[MACE-MPA-0 (machine-learned potential)] InZrCu4 (F-43m): arithmetic mean of the Voigt and Reuss shear moduli = 43.07 GPa, modulus of elasticity (Hill average) = 115.2 GPa, elastic stiffness c11 = 160.7 GPa, elastic stiffness c12 = 97.09 GPa, elastic stiffness c44 = 52.77 GPa, polycrystalline Poisson's ratio ν (Hill average) = 0.338
[rVV10] ScGeSbSe4 (R3m): arithmetic mean of the Voigt and Reuss shear moduli = 22.82 GPa, modulus of elasticity (Hill average) = 57.27 GPa, elastic stiffness c11 = 84.42 GPa, elastic stiffness c12 = 27.79 GPa, elastic stiffness c13 = 23.53 GPa
[PBEsol] Ba2CaSeO6 (Fm-3m): arithmetic mean of the Voigt and Reuss shear moduli = 71.82 GPa, modulus of elasticity (Hill average) = 180.3 GPa, elastic stiffness c11 = 231.4 GPa, elastic stiffness c12 = 68.14 GPa, elastic stiffness c44 = 65.93 GPa
[EAM (force field)] MoPt5 (Cmmm): arithmetic mean of the Voigt and Reuss shear moduli = 51.68 GPa, modulus of elasticity (Hill average) = 144.9 GPa, polycrystalline Poisson's ratio ν (Hill average) = 0.402, polycrystalline P-wave velocity = 4.020 km s⁻¹, polycrystalline transverse sound velocity = 1.628 km s⁻¹, θD from elastic constants = 221.5 K
[PET-OMAD-S (machine-learned potential)] W3GeO8 (Immm): arithmetic mean of the Voigt and Reuss shear moduli = 77.55 GPa, modulus of elasticity (Hill average) = 210.0 GPa, highest zone-center phonon frequency of the computed cell = 779.0 cm^-1, polycrystalline Poisson's ratio ν (Hill average) = 0.354, polycrystalline P-wave velocity = 5.946 km s⁻¹, polycrystalline transverse sound velocity = 2.825 km s⁻¹
[MACE-MPA-0 (machine-learned potential)] CdZnSn2As4 (I-4): arithmetic mean of the Voigt and Reuss shear moduli = 18.96 GPa, modulus of elasticity (Hill average) = 50.93 GPa, elastic stiffness c11 = 70.56 GPa, elastic stiffness c12 = 46.43 GPa, elastic stiffness c13 = 45.94 GPa, elastic stiffness c33 = 69.05 GPa
[MACE-MPA-0 (machine-learned potential)] Ba4SiP (P4/mmm): arithmetic mean of the Voigt and Reuss shear moduli = 10.97 GPa, modulus of elasticity (Hill average) = 29.17 GPa, elastic stiffness c11 = 42.30 GPa, elastic stiffness c12 = 29.07 GPa, elastic stiffness c13 = 14.97 GPa, elastic stiffness c33 = 53.57 GPa
[MACE-MPA-0 (machine-learned potential)] Sc2Ge2S7 (C2/m): arithmetic mean of the Voigt and Reuss shear moduli = 21.87 GPa, modulus of elasticity (Hill average) = 57.88 GPa, polycrystalline Poisson's ratio ν (Hill average) = 0.323, polycrystalline P-wave velocity = 5.379 km s⁻¹, polycrystalline transverse sound velocity = 2.749 km s⁻¹, θD from elastic constants = 318.0 K
[PET-OMat-S+D3(BJ) (machine-learned potential)] ordered Cd0.6Hg0.4S0.8Te0.2 (R3m): arithmetic mean of the Voigt and Reuss shear moduli = 13.22 GPa, modulus of elasticity (Hill average) = 36.58 GPa, elastic stiffness c11 = 72.74 GPa, elastic stiffness c12 = 40.95 GPa, elastic stiffness c13 = 40.17 GPa, elastic stiffness c33 = 83.48 GPa
[PET-OMAD-S (machine-learned potential)] Ga2Al2N3Sb (Cmm2): arithmetic mean of the Voigt and Reuss shear moduli = 63.27 GPa, modulus of elasticity (Hill average) = 161.8 GPa, polycrystalline Poisson's ratio ν (Hill average) = 0.278, polycrystalline P-wave velocity = 6.357 km s⁻¹, polycrystalline transverse sound velocity = 3.523 km s⁻¹, θD from elastic constants = 478.6 K
[PET-OMat-S (machine-learned potential)] Lu3ScB8 (P6/mmm): arithmetic mean of the Voigt and Reuss shear moduli = 172.5 GPa, modulus of elasticity (Hill average) = 386.4 GPa, elastic stiffness c11 = 411.1 GPa, elastic stiffness c12 = 34.67 GPa, elastic stiffness c13 = 72.39 GPa, elastic stiffness c33 = 346.1 GPa
[PET-OMat-S (machine-learned potential)] RbICl2 (R-3m): arithmetic mean of the Voigt and Reuss shear moduli = 1.55 GPa, modulus of elasticity (Hill average) = 4.41 GPa, elastic stiffness c11 = 11.43 GPa, elastic stiffness c12 = 10.45 GPa, elastic stiffness c13 = 7.48 GPa, elastic stiffness c33 = 11.17 GPa
[MACE-MPA-0 (machine-learned potential)] Sc3Ni2Zn (P4/mmm): arithmetic mean of the Voigt and Reuss shear moduli = 44.19 GPa, modulus of elasticity (Hill average) = 113.7 GPa, elastic stiffness c11 = 148.3 GPa, elastic stiffness c12 = 59.69 GPa, elastic stiffness c13 = 60.80 GPa, elastic stiffness c33 = 140.5 GPa
[PET-OMat-S (machine-learned potential)] ZrTi2AgIn2 (I4/mmm): arithmetic mean of the Voigt and Reuss shear moduli = 42.71 GPa, modulus of elasticity (Hill average) = 111.4 GPa, elastic stiffness c11 = 134.5 GPa, elastic stiffness c12 = 68.05 GPa, elastic stiffness c13 = 79.38 GPa, elastic stiffness c33 = 131.8 GPa
[PET-OMAD-S (machine-learned potential)] ordered Cd0.5Zn0.5S0.75Se0.25 (R3m): arithmetic mean of the Voigt and Reuss shear moduli = 22.55 GPa, modulus of elasticity (Hill average) = 60.46 GPa, elastic stiffness c11 = 96.84 GPa, elastic stiffness c12 = 45.67 GPa, elastic stiffness c13 = 42.56 GPa, elastic stiffness c33 = 114.4 GPa
[PET-OMAD-S (machine-learned potential)] Hf2RuRh (Fm-3m): arithmetic mean of the Voigt and Reuss shear moduli = 49.85 GPa, modulus of elasticity (Hill average) = 137.4 GPa, elastic stiffness c11 = 227.5 GPa, elastic stiffness c12 = 168.7 GPa, elastic stiffness c44 = 71.05 GPa, polycrystalline Poisson's ratio ν (Hill average) = 0.378
[PET-OMAD-S (machine-learned potential)] TiSn3O8 (C222): arithmetic mean of the Voigt and Reuss shear moduli = 42.49 GPa, modulus of elasticity (Hill average) = 117.0 GPa, highest zone-center phonon frequency of the computed cell = 751.3 cm^-1, formation energy referenced to the I41/amd phases of TiO2 and SnO2 = 27.37 meV per atom, polycrystalline Poisson's ratio ν (Hill average) = 0.377, polycrystalline P-wave velocity = 6.216 km s⁻¹
[PET-OMAD-S (machine-learned potential)] MgCdZnTe3 (P63mc): arithmetic mean of the Voigt and Reuss shear moduli = 14.62 GPa, modulus of elasticity (Hill average) = 39.10 GPa, elastic stiffness c11 = 59.74 GPa, elastic stiffness c12 = 32.07 GPa, elastic stiffness c13 = 26.08 GPa, elastic stiffness c33 = 72.42 GPa
[MACE-MPA-0 (machine-learned potential)] SrO3 (Aea2) (remark: doubtful: it relaxed to a cell whose proportions differ from the given one's by over 8%): arithmetic mean of the Voigt and Reuss shear moduli = 19.18 GPa, modulus of elasticity (Hill average) = 52.08 GPa, polycrystalline Poisson's ratio ν (Hill average) = 0.358, polycrystalline P-wave velocity = 4.768 km s⁻¹, polycrystalline transverse sound velocity = 2.245 km s⁻¹, θD from elastic constants = 306.4 K
[MACE-MPA-0 (machine-learned potential)] Sc2AuAl3 (Pmm2): arithmetic mean of the Voigt and Reuss shear moduli = 59.82 GPa, modulus of elasticity (Hill average) = 146.3 GPa, polycrystalline Poisson's ratio ν (Hill average) = 0.223, polycrystalline P-wave velocity = 5.540 km s⁻¹, polycrystalline transverse sound velocity = 3.308 km s⁻¹, θD from elastic constants = 411.2 K
[MACE-MPA-0 (machine-learned potential)] SrYAu2Ga2 (P-3m1): arithmetic mean of the Voigt and Reuss shear moduli = 29.61 GPa, modulus of elasticity (Hill average) = 75.37 GPa, elastic stiffness c11 = 122.7 GPa, elastic stiffness c12 = 50.39 GPa, elastic stiffness c13 = 29.75 GPa, elastic stiffness c33 = 65.42 GPa
[PET-MAD-S 1.6 (machine-learned potential)] TiSi3C4 (P-4m2): arithmetic mean of the Voigt and Reuss shear moduli = 114.2 GPa, modulus of elasticity (Hill average) = 287.9 GPa, elastic stiffness c11 = 429.2 GPa, elastic stiffness c12 = 29.55 GPa, elastic stiffness c13 = 137.5 GPa, elastic stiffness c33 = 335.9 GPa
[PET-OMat-S (machine-learned potential)] Hf3AgAu2Zn6 (Immm): arithmetic mean of the Voigt and Reuss shear moduli = 31.16 GPa, modulus of elasticity (Hill average) = 85.56 GPa, highest zone-center phonon frequency of the computed cell = 192.6 cm^-1, formation energy referenced to the Fm-3m phases of HfAgZn2 and HfAuZn2 = -0.132 meV per atom, polycrystalline Poisson's ratio ν (Hill average) = 0.373, polycrystalline P-wave velocity = 3.606 km s⁻¹
[PET-OMat-S (machine-learned potential)] Ta2VRh (P4/mmm): arithmetic mean of the Voigt and Reuss shear moduli = 72.37 GPa, modulus of elasticity (Hill average) = 194.8 GPa, elastic stiffness c11 = 291.4 GPa, elastic stiffness c12 = 195.1 GPa, elastic stiffness c13 = 154.4 GPa, elastic stiffness c33 = 308.3 GPa